Pt3NiS8 (R-3m, no. 166)
functional: r2SCAN+D3(BJ)
average volume per atom: 19.1 Å³ per atom

Zr2C (P-3m1, no. 164)
functional: HSE06
average volume per atom: 17.3 Å³ per atom

HgO (P3221, no. 154), +1.5% (10-10) biaxial strain
functional: rev-vdW-DF2
E_strained − E_unstrained: 1.143 meV per atom
average in-plane stress (tensile positive): 0.874 GPa

YSc2Al2N5 (R3m, no. 160), -3% (0001) biaxial strain
functional: r2SCAN
lattice parameter a: 3.032 Å
cell parameter along the c axis: 38.68 Å
density: 4.898 g/cc
mean NN distance: 2.150 Å
distance from aluminum to the closest atom in its first coordination shell: 2.072 Å
first-shell Al bond distance (max.): 2.102 Å